- a-InGaZnO (In:Ga:Zn = 1:1:4), O atom (bonded to 3 Zn; 3.32 Å from the defect) at interstitial H (charge +1; as a hydroxyl; nearest metals Zn at 2.3 Å, Ga at 2.6 Å, Ga at 2.7 Å, In at 2.9 Å and Zn at 2.9 Å): DFT-r2SCAN (remark: not checked against measurements; a learned potential made the glass; without the cell's charged background, about 0.2 eV higher per unit of positive charge; with the core hole its sign may differ) initial-state contribution to the O 1s binding energy shift from the average over O atoms in the defect-free film -0.54 eV, initial-state O 1s core-level binding energy shift relative to the same atom in the defect-free structure 0.09 eV
- amorphous In-Ga-Zn oxide (In:Ga:Zn = 1:3:6), O atom (neighbours Ga at 1.93 Å (which has 3 O), Zn at 1.98 Å (4 O), Zn at 2.02 Å (4 O), Zn at 2.05 Å (4 O); 3.9 Å from the defect) at an O vacancy holding one H (charge -1; as H on metal; the missing O was bonded to 1 Ga and 3 Zn; nearest metals Ga at 1.8 Å, Zn at 2.0 Å, Zn at 2.0 Å, Zn at 2.6 Å and In at 3.3 Å): DFT-r2SCAN (remark: not checked against measurements; a learned potential made the glass; it may ionize in a larger cell; metals trap two of the electrons, and in HSE06 such forms are almost never as stable as charge +1; without the cell's charged background, about 0.2 eV higher per unit of positive charge; with the core hole its sign may differ) initial-state contribution to the O 1s binding energy shift from the average over O atoms in the defect-free film -0.07 eV, initial-state O 1s core-level binding energy shift relative to the same atom in the defect-free structure -0.38 eV
- a-InGaZnO (In:Ga:Zn = 1:4:1), O atom (bonded to 3 Ga; 2.52 Å from the defect) at an O vacancy holding one H (charge +1; as H on metal; the missing O was bonded to 1 In and 2 Ga; nearest metals Ga at 2.0 Å, In at 2.1 Å, Ga at 2.2 Å, Ga at 3.1 Å and In at 3.6 Å): DFT-r2SCAN (remark: not checked against measurements; a learned potential made the glass; without the cell's charged background, about 0.2 eV higher per unit of positive charge; with the core hole its sign may differ) initial-state contribution to the O 1s binding energy shift from the average over O atoms in the defect-free film 0.00 eV, initial-state O 1s core-level binding energy shift relative to the same atom in the defect-free structure -0.40 eV
- amorphous oxide of In and Zn in the atomic ratio 1:2, O atom (bonded to 1 In and 3 Zn; 2.98 Å from the defect) at an O vacancy holding one H (charge -1; as H on metal; the missing O was bonded to 2 In and 2 Zn; nearest metals In at 1.9 Å, Zn at 2.1 Å, Zn at 2.1 Å, In at 2.2 Å and Zn at 3.5 Å): DFT-r2SCAN (remark: not checked against measurements; a learned potential made the glass; it may ionize in a larger cell; metals trap two of the electrons, and in HSE06 such forms are almost never as stable as charge +1; without the cell's charged background, about 0.2 eV higher per unit of positive charge; with the core hole its sign may differ) initial-state contribution to the O 1s binding energy shift from the average over O atoms in the defect-free film -0.33 eV, initial-state O 1s core-level binding energy shift relative to the same atom in the defect-free structure -0.04 eV
- amorphous oxide of In and Ga in the atomic ratio 1:5, O atom (bonded to 3 Ga; 2.44 Å from the defect) at interstitial H (charge -1; as a hydroxyl; nearest metals Ga at 2.4 Å, Ga at 2.5 Å, In at 2.6 Å, Ga at 3.0 Å and Ga at 3.1 Å): DFT-r2SCAN (remark: not checked against measurements; a learned potential made the glass; metals trap two of the electrons, and in HSE06 such forms are almost never as stable as charge +1; without the cell's charged background, about 0.2 eV higher per unit of positive charge; with the core hole its sign may differ) initial-state contribution to the O 1s binding energy shift from the average over O atoms in the defect-free film 0.54 eV, initial-state O 1s core-level binding energy shift relative to the same atom in the defect-free structure -0.40 eV
- amorphous oxide of In and Zn in the atomic ratio 1:3, O atom (bonded to 1 In and 4 Zn; 3.11 Å from the defect) at an O vacancy with one H 3.9 Å away (charge -1; as H on metal; the missing O was bonded to 1 In and 3 Zn; the metals nearest to the vacant site are Zn at 1.5 Å, Zn at 1.7 Å, Zn at 1.8 Å, Zn at 2.6 Å and Zn at 2.9 Å): DFT-r2SCAN (remark: not checked against measurements; a learned potential made the glass; metals trap two of the electrons, and in HSE06 such forms are almost never as stable as charge +1; without the cell's charged background, about 0.2 eV higher per unit of positive charge; with the core hole its sign may differ) initial-state contribution to the O 1s binding energy shift from the average over O atoms in the defect-free film -0.54 eV, initial-state O 1s core-level binding energy shift relative to the same atom in the defect-free structure -0.05 eV
- a-InGaZnO (In:Ga:Zn = 2:3:1), O atom (bonded to 2 In and 2 Zn; 3.60 Å from the defect) at an O vacancy (charge 0; the missing O was bonded to 1 In, 1 Ga and 2 Zn; nearest metals Ga at 1.3 Å, Zn at 1.8 Å, Zn at 1.9 Å, In at 2.4 Å and In at 3.3 Å): DFT-r2SCAN (remark: not checked against measurements; a learned potential made the glass; with the core hole its sign may differ) initial-state contribution to the O 1s binding energy shift from the average over O atoms in the defect-free film -0.32 eV, initial-state O 1s core-level binding energy shift relative to the same atom in the defect-free structure 0.03 eV
- a-InGaZnO (In:Ga:Zn = 3:1:1), O atom (neighbours Zn at 1.91 Å (which has 4 O), In at 2.04 Å (4 O), In at 2.11 Å (5 O); 2.33 Å from the defect) at an O vacancy (charge 0; the missing O was bonded to 2 In and 2 Zn; nearest metals Zn at 1.5 Å, In at 1.9 Å, In at 2.3 Å, Zn at 2.3 Å and Zn at 3.5 Å): DFT-r2SCAN (remark: not checked against measurements; a learned potential made the glass; it may ionize in a larger cell; with the core hole its sign may differ) initial-state contribution to the O 1s binding energy shift from the average over O atoms in the defect-free film 0.35 eV, initial-state O 1s core-level binding energy shift relative to the same atom in the defect-free structure 0.43 eV
- amorphous InGaZnO4 of low density (5.53 g/cm³), O atom (bonded to 1 In, 1 Ga and 1 Zn; 3.83 Å from the defect) at interstitial H (charge +1; as a hydroxyl; nearest metals In at 2.5 Å, In at 2.6 Å, Ga at 2.9 Å, In at 3.2 Å and In at 3.5 Å): DFT-r2SCAN (remark: not checked against measurements; a learned potential made the glass; without the cell's charged background, about 0.2 eV higher per unit of positive charge; with the core hole its sign may differ) initial-state contribution to the O 1s binding energy shift from the average over O atoms in the defect-free film 0.27 eV, initial-state O 1s core-level binding energy shift relative to the same atom in the defect-free structure 0.02 eV
- amorphous oxide of In and Ga in the atomic ratio 1:1, O atom (bonded to 1 In and 2 Ga; 2.48 Å from the defect) at interstitial H (charge +1; as a hydroxyl; nearest metals Ga at 2.4 Å, Ga at 2.5 Å, Ga at 2.5 Å, Ga at 2.6 Å and In at 3.2 Å): DFT-r2SCAN (remark: not checked against measurements; a learned potential made the glass; without the cell's charged background, about 0.2 eV higher per unit of positive charge; with the core hole its sign may differ) initial-state contribution to the O 1s binding energy shift from the average over O atoms in the defect-free film 0.21 eV, initial-state O 1s core-level binding energy shift relative to the same atom in the defect-free structure 0.07 eV
- amorphous oxide of Ga and Zn in the atomic ratio 1:1, O atom (bonded to 3 Ga; to 2 Ga without the defect; 2.78 Å from the defect) at an O vacancy holding one H (charge -1; as H on metal; the missing O was bonded to 2 Ga and 1 Zn; nearest metals Zn at 1.7 Å, Ga at 1.7 Å, Ga at 2.1 Å, Zn at 3.4 Å and Ga at 3.5 Å): DFT-r2SCAN (remark: not checked against measurements; a learned potential made the glass; metals trap two of the electrons; without the cell's charged background, about 0.2 eV higher per unit of positive charge; with the core hole its sign may differ) initial-state contribution to the O 1s binding energy shift from the average over O atoms in the defect-free film -0.24 eV, initial-state O 1s core-level binding energy shift relative to the same atom in the defect-free structure 0.28 eV
- amorphous oxide of Ga and Zn in the atomic ratio 5:1, O atom (bonded to 3 Ga; 2.95 Å from the defect) at an O vacancy holding one H (charge +1; as H on metal; the missing O was bonded to 3 Ga; nearest metals Ga at 1.7 Å, Ga at 1.8 Å, Ga at 2.6 Å, Ga at 3.3 Å and Ga at 3.4 Å): DFT-r2SCAN (remark: not checked against measurements; a learned potential made the glass; includes a lasting rearrangement of the glass; without the cell's charged background, about 0.2 eV higher per unit of positive charge; with the core hole its sign may differ) initial-state contribution to the O 1s binding energy shift from the average over O atoms in the defect-free film 0.39 eV, initial-state O 1s core-level binding energy shift relative to the same atom in the defect-free structure 0.19 eV
- amorphous Ga-Zn oxide (Ga:Zn = 1:2), O atom (bonded to 4 Zn; 3.33 Å from the defect) at an O vacancy with one H 3.9 Å away (charge -1; as H on metal; the missing O was bonded to 4 Zn; the metals nearest to the vacant site are Zn at 1.6 Å, Zn at 1.8 Å, Zn at 1.9 Å, Zn at 2.1 Å and Zn at 2.9 Å): DFT-r2SCAN (remark: not checked against measurements; a learned potential made the glass; it may ionize in a larger cell; metals trap two of the electrons, and in HSE06 such forms are almost never as stable as charge +1; without the cell's charged background, about 0.2 eV higher per unit of positive charge; with the core hole its sign may differ) initial-state contribution to the O 1s binding energy shift from the average over O atoms in the defect-free film -0.21 eV, initial-state O 1s core-level binding energy shift relative to the same atom in the defect-free structure -0.11 eV
- amorphous oxide of In and Zn in the atomic ratio 2:1, O atom (bonded to 4 In; 3.50 Å from the defect) at interstitial H (charge -1; as a hydroxyl; nearest metals In at 2.4 Å, In at 2.5 Å, Zn at 2.6 Å, In at 2.7 Å and In at 2.8 Å): DFT-r2SCAN (remark: not checked against measurements; a learned potential made the glass; it may ionize in a larger cell; metals trap two of the electrons, and in HSE06 such forms are almost never as stable as charge +1; includes a lasting rearrangement of the glass; without the cell's charged background, about 0.2 eV higher per unit of positive charge; with the core hole its sign may differ) initial-state contribution to the O 1s binding energy shift from the average over O atoms in the defect-free film 0.16 eV, initial-state O 1s core-level binding energy shift relative to the same atom in the defect-free structure 0.35 eV
- amorphous In-Ga oxide (In:Ga = 1:2), O atom (bonded to 1 In and 2 Ga; 3.06 Å from the defect) at an O vacancy holding one H (charge -1; as H on metal; the missing O was bonded to 2 In and 1 Ga; nearest metals In at 1.6 Å, Ga at 1.8 Å, In at 2.5 Å, Ga at 3.1 Å and Ga at 3.3 Å): DFT-r2SCAN (remark: not checked against measurements; a learned potential made the glass; metals trap two of the electrons, and in HSE06 such forms are almost never as stable as charge +1; without the cell's charged background, about 0.2 eV higher per unit of positive charge; with the core hole its sign may differ) initial-state contribution to the O 1s binding energy shift from the average over O atoms in the defect-free film 0.23 eV, initial-state O 1s core-level binding energy shift relative to the same atom in the defect-free structure 0.04 eV
- amorphous oxide of In and Ga in the atomic ratio 2:1, O atom (bonded to 2 In and 1 Ga; 2.59 Å from the defect) at an O vacancy with one H 4.3 Å away (charge -1; as H on metal; the missing O was bonded to 2 In and 1 Ga; the metals nearest to the vacant site are In at 1.8 Å, In at 2.0 Å, In at 2.2 Å, In at 2.3 Å and In at 3.8 Å): DFT-r2SCAN (remark: not checked against measurements; a learned potential made the glass; it may ionize in a larger cell; metals trap two of the electrons, and in HSE06 such forms are almost never as stable as charge +1; without the cell's charged background, about 0.2 eV higher per unit of positive charge; with the core hole its sign may differ) initial-state contribution to the O 1s binding energy shift from the average over O atoms in the defect-free film -0.27 eV, initial-state O 1s core-level binding energy shift relative to the same atom in the defect-free structure -0.24 eV
- a-InGaZnO (In:Ga:Zn = 2:1:3), O atom (bonded to 2 In and 2 Zn; 3.77 Å from the defect) at interstitial H (charge +1; as a hydroxyl; nearest metals Zn at 2.3 Å, Zn at 2.5 Å, Zn at 2.5 Å, Zn at 2.6 Å and Ga at 2.8 Å): DFT-r2SCAN (remark: not checked against measurements; a learned potential made the glass; without the cell's charged background, about 0.2 eV higher per unit of positive charge; with the core hole its sign may differ) initial-state contribution to the O 1s binding energy shift from the average over O atoms in the defect-free film -0.05 eV, initial-state O 1s core-level binding energy shift relative to the same atom in the defect-free structure 0.11 eV
- amorphous In-Zn oxide (In:Zn = 1:1), O atom (bonded to 3 In; 3.55 Å from the defect) at an O vacancy (charge +2; the missing O was bonded to 4 In; nearest metals In at 2.2 Å, In at 2.3 Å, In at 2.4 Å, In at 2.8 Å and Zn at 3.2 Å): DFT-r2SCAN (remark: not checked against measurements; a learned potential made the glass; without the cell's charged background, about 0.2 eV higher per unit of positive charge; with the core hole its sign may differ) initial-state contribution to the O 1s binding energy shift from the average over O atoms in the defect-free film -0.50 eV, initial-state O 1s core-level binding energy shift relative to the same atom in the defect-free structure -0.32 eV
- amorphous Ga2O3, O atom (bonded to 3 Ga; 2.88 Å from the defect) at interstitial H (charge -1; as a hydroxyl; nearest metals Ga at 2.5 Å, Ga at 2.6 Å, Ga at 2.9 Å, Ga at 3.2 Å and Ga at 3.2 Å): DFT-r2SCAN (remark: not checked against measurements; a learned potential made the glass; it may ionize in a larger cell; metals trap two of the electrons; without the cell's charged background, about 0.2 eV higher per unit of positive charge; with the core hole its sign may differ) initial-state contribution to the O 1s binding energy shift from the average over O atoms in the defect-free film -0.48 eV, initial-state O 1s core-level binding energy shift relative to the same atom in the defect-free structure -0.81 eV
- a-InGaZnO (In:Ga:Zn = 4:1:1), O atom (bonded to 1 In, 1 Ga and 1 Zn; 3.85 Å from the defect) at an O vacancy (charge 0; the missing O was bonded to 2 In, 1 Ga and 1 Zn; nearest metals Zn at 1.7 Å, Ga at 2.0 Å, In at 2.4 Å, In at 2.6 Å and Ga at 3.2 Å): DFT-r2SCAN (remark: not checked against measurements; a learned potential made the glass; with the core hole its sign may differ) initial-state contribution to the O 1s binding energy shift from the average over O atoms in the defect-free film -0.34 eV, initial-state O 1s core-level binding energy shift relative to the same atom in the defect-free structure -0.16 eV
- amorphous oxide of In and Ga in the atomic ratio 3:1, O atom (bonded to 3 In and 1 Ga; 2.54 Å from the defect) at interstitial H (charge -1; as H on metal; nearest metals In at 1.8 Å, In at 2.3 Å, Ga at 2.4 Å, Ga at 2.6 Å and Ga at 2.9 Å): DFT-r2SCAN (remark: not checked against measurements; a learned potential made the glass; it may ionize in a larger cell; usually not the lowest form at this charge; without the cell's charged background, about 0.2 eV higher per unit of positive charge; with the core hole its sign may differ) initial-state contribution to the O 1s binding energy shift from the average over O atoms in the defect-free film -0.23 eV, initial-state O 1s core-level binding energy shift relative to the same atom in the defect-free structure -0.21 eV
- amorphous In2O3, O atom (bonded to 4 In; 3.78 Å from the defect) at interstitial H (charge -1; as a hydroxyl; nearest metals In at 2.3 Å, In at 2.6 Å, In at 2.7 Å, In at 2.9 Å and In at 3.0 Å): DFT-r2SCAN (remark: not checked against measurements; a learned potential made the glass; metals trap two of the electrons, and in HSE06 such forms are almost never as stable as charge +1; includes a lasting rearrangement of the glass; without the cell's charged background, about 0.2 eV higher per unit of positive charge; with the core hole its sign may differ) initial-state contribution to the O 1s binding energy shift from the average over O atoms in the defect-free film 0.24 eV, initial-state O 1s core-level binding energy shift relative to the same atom in the defect-free structure 0.05 eV
- amorphous In-Ga-Zn oxide (In:Ga:Zn = 10:1:1), O atom (bonded to 2 In and 1 Ga; to 2 In, 1 Ga and 1 Zn without the defect; 3.08 Å from the defect) at an O vacancy with one H 2.6 Å away (charge -1; as H on metal; the missing O was bonded to 3 In; the metals nearest to the vacant site are In at 1.9 Å, In at 2.2 Å, In at 2.3 Å, In at 2.9 Å and Zn at 3.2 Å): DFT-r2SCAN (remark: not checked against measurements; a learned potential made the glass; it may ionize in a larger cell; metals trap two of the electrons, and in HSE06 such forms are almost never as stable as charge +1; without the cell's charged background, about 0.2 eV higher per unit of positive charge; with the core hole its sign may differ) initial-state contribution to the O 1s binding energy shift from the average over O atoms in the defect-free film -0.06 eV, initial-state O 1s core-level binding energy shift relative to the same atom in the defect-free structure 0.18 eV
- a-InGaZnO (In:Ga:Zn = 3:2:1), O atom (bonded to 2 In and 1 Ga; 3.03 Å from the defect) at interstitial H (charge -1; as a hydroxyl; nearest metals Ga at 2.3 Å, In at 2.5 Å, Ga at 2.5 Å, In at 2.6 Å and In at 2.9 Å): DFT-r2SCAN (remark: not checked against measurements; a learned potential made the glass; metals trap two of the electrons, and in HSE06 such forms are almost never as stable as charge +1; includes a lasting rearrangement of the glass; without the cell's charged background, about 0.2 eV higher per unit of positive charge; with the core hole its sign may differ) initial-state contribution to the O 1s binding energy shift from the average over O atoms in the defect-free film -0.51 eV, initial-state O 1s core-level binding energy shift relative to the same atom in the defect-free structure -0.14 eV
- amorphous oxide of In and Zn in the atomic ratio 5:1, O atom (bonded to 4 In; 2.45 Å from the defect) at an O vacancy (charge +2; the missing O was bonded to 3 In and 1 Zn; nearest metals Zn at 2.1 Å, In at 2.4 Å, In at 2.5 Å, In at 2.6 Å and In at 3.1 Å): DFT-r2SCAN (remark: not checked against measurements; a learned potential made the glass; without the cell's charged background, about 0.2 eV higher per unit of positive charge; with the core hole its sign may differ) initial-state contribution to the O 1s binding energy shift from the average over O atoms in the defect-free film 0.66 eV, initial-state O 1s core-level binding energy shift relative to the same atom in the defect-free structure 0.48 eV
- amorphous oxide of Ga and Zn in the atomic ratio 2:1, O atom (neighbours Ga at 1.84 Å (which has 4 O), Ga at 1.95 Å (3 O), Zn at 2.03 Å (4 O), Zn at 2.38 Å (5 O); 3.26 Å from the defect) at an O vacancy (charge 0; the missing O was bonded to 2 Ga and 1 Zn; nearest metals Ga at 1.5 Å, Ga at 1.5 Å, Zn at 2.3 Å, Ga at 2.9 Å and Ga at 3.3 Å): DFT-r2SCAN (remark: not checked against measurements; a learned potential made the glass; with the core hole its sign may differ) initial-state contribution to the O 1s binding energy shift from the average over O atoms in the defect-free film 0.10 eV, initial-state O 1s core-level binding energy shift relative to the same atom in the defect-free structure -0.18 eV
- amorphous In-Ga-Zn oxide (In:Ga:Zn = 1:2:1), O atom (bonded to 2 In and 1 Zn; 3.03 Å from the defect) at an O vacancy (charge +2; the missing O was bonded to 2 In, 1 Ga and 1 Zn; nearest metals In at 2.3 Å, In at 2.5 Å, Ga at 2.5 Å, Zn at 2.5 Å and In at 3.3 Å): DFT-r2SCAN (remark: not checked against measurements; a learned potential made the glass; without the cell's charged background, about 0.2 eV higher per unit of positive charge; with the core hole its sign may differ) initial-state contribution to the O 1s binding energy shift from the average over O atoms in the defect-free film -0.20 eV, initial-state O 1s core-level binding energy shift relative to the same atom in the defect-free structure 0.45 eV
- amorphous oxide of Ga and Zn in the atomic ratio 1:5, O atom (bonded to 4 Zn; 3.05 Å from the defect) at an O vacancy holding two H (charge +2; as one H on metal and a hydroxyl; the missing O was bonded to 4 Zn; nearest metals Zn at 1.9 Å, Zn at 1.9 Å, Zn at 2.3 Å, Zn at 2.9 Å and Zn at 3.1 Å): DFT-r2SCAN (remark: not checked against measurements; a learned potential made the glass; without the cell's charged background, about 0.2 eV higher per unit of positive charge; with the core hole its sign may differ) initial-state contribution to the O 1s binding energy shift from the average over O atoms in the defect-free film 0.14 eV, initial-state O 1s core-level binding energy shift relative to the same atom in the defect-free structure 0.11 eV